Computed values

[r2SCAN+SOC] Al4PAs2Sb (Amm2), Te on the As site, 1 in 12 (remark: doubtful: it includes the strain energy of another functional's geometry): substitution energy E_sub = 1.17 eV
[DFT-LDA] Ga2Se2Te (I4_1md), Cl on the Te site, 1 in 8 (remark: doubtful: it includes the strain energy of another functional's geometry): substitution energy E_sub = -0.16 eV
[PET-OMat-S (machine-learned potential)] Cr4VTe8 (P-3m1), Bi substituting for Te (3-fold site), 1 in 16: substitution energy E_sub = 1.40 eV
[SevenNet-l3i5 (machine-learned potential)] Ti5NbC3N3 (P3m1), O substituting for N (site 3 of 3), 1 in 12: substitution energy E_sub = -1.66 eV
[PET-OMat-S (machine-learned potential)] Ti3RhZn2 (P4mm), Cd substituting for Zn (next to 1 Rh, 9 Ti and 4 Zn), 1 in 8: substitution energy E_sub = 0.60 eV
[r²SCAN] rhombohedral AlLaO3, Bi on the Al site, 1 in 8: substitution energy E_sub = 9.33 eV
[vdW-DF2] Sn4CoMn (C2/m), Fe on the Co site, 1 in 4 (remark: doubtful: it includes the strain energy of another functional's geometry): substitution energy E_sub = 0.13 eV
[r²SCAN] Al3CuNi2 (P4/mmm), Pd on the Cu site, 1 in 4: substitution energy E_sub = -1.22 eV
[GGA-PBEsol] Al7Ag (R-3m), Ga on the Al site (site 1 of 4), 1 in 28: substitution energy E_sub = 0.09 eV
[r²SCAN] NbHf2C3 (P-3m1), Ti on the Nb site, 1 in 4: substitution energy E_sub = -0.55 eV
[WC] CdLi2SiO4 (Pmn2_1), Bi on the Si site, 1 in 4 (remark: doubtful: it includes the strain energy of another functional's geometry): substitution energy E_sub = 7.24 eV
[rev-vdW-DF2] Pt3Sn2 (Cmcm), In substituting for Sn (7-fold site), 1 in 12 (remark: doubtful: it includes the strain energy of another functional's geometry): substitution energy E_sub = 0.07 eV
[GGA-PBEsol] NbNa2F6 (P4_2/mnm), Sn on the Nb site, 1 in 4: substitution energy E_sub = 1.80 eV
[HSE] CuNiBa6 (P-31c), Au on the Ni site, 1 in 4: substitution energy E_sub = -1.55 eV
[TM] Pd3BaGe (Imma), As on the Ge site, 1 in 6 (remark: doubtful: it includes the strain energy of another functional's geometry): substitution energy E_sub = -0.26 eV
[SOGGA] RhNb4Ti4 (I4/mmm), Ta on the Nb site, 1 in 12 (remark: doubtful: it includes the strain energy of another functional's geometry): substitution energy E_sub = 0.08 eV
[DFT-LDA] Ta2RuSi2 (C2/m), Ge substituting for Si, 1 in 12 (remark: doubtful: it includes the strain energy of another functional's geometry): substitution energy E_sub = 0.84 eV
[SevenNet-l3i5 (machine-learned potential)] ordered Mg0.2Zn0.8Sc (P4/mmm), Ta on the Sc site (site 3 of 3), 1 in 20: substitution energy E_sub = 1.37 eV
[vdW-DF] InS (Pnnm), Rh on the S site, 1 in 16 (remark: doubtful: it includes the strain energy of another functional's geometry): substitution energy E_sub = 3.03 eV
[optPBE-vdW] CV2 (P-3m1), O on the C site, 1 in 9 (remark: doubtful: it includes the strain energy of another functional's geometry): substitution energy E_sub = -2.73 eV
[r²SCAN] NiTa2O6 (P42/mnm), Sc substituting for Ta, 1 in 8: substitution energy E_sub = 2.18 eV
[GGA-PBEsol] In2V4CN (P-3m1), Si on the C site, 1 in 4: substitution energy E_sub = 3.10 eV
[r²SCAN] FePSe (P2_1/c), Si on the P site, 1 in 12: substitution energy E_sub = 1.05 eV
[GGA-PBEsol] Zn2Mg2CsAs3 (Pmmm), Li on the Zn site, 1 in 8: substitution energy E_sub = -0.17 eV
[DFT-LDA] GaS (R-3m), Ni on the S site, 1 in 14 (remark: doubtful: it includes the strain energy of another functional's geometry): substitution energy E_sub = 3.23 eV
[HSE] Al3Cr (I4/mmm), W on the Cr site, 1 in 8: substitution energy E_sub = 0.15 eV
[SevenNet-l3i5 (machine-learned potential)] BiAgMg (P4/nmm), Ge on the Bi site, 1 in 8: substitution energy E_sub = 0.08 eV
[PET-OMAD-S (machine-learned potential)] PdHf2Si2 (C2/m), As on the Si site (next to 5 Hf, 3 Pd and 1 Si), 1 in 12: substitution energy E_sub = 0.62 eV
[rSCAN] Li2KSbSe4 (I-42m), Br on the Se site, 1 in 16 (remark: doubtful: it includes the strain energy of another functional's geometry): substitution energy E_sub = -0.35 eV
[GGA-PBEsol] Zn5Hg2MgS8 (P3m1), Al on the Zn site (site 4 of 5), 1 in 15: substitution energy E_sub = 0.33 eV
[GGA-PBEsol] Al4Cu2Ti (R3m), Mo on the Ti site, 1 in 4: substitution energy E_sub = 0.12 eV
[DFT-LDA] GeAs2Te4 (R-3m), Sb on the As site, 1 in 8 (remark: doubtful: it includes the strain energy of another functional's geometry): substitution energy E_sub = -0.12 eV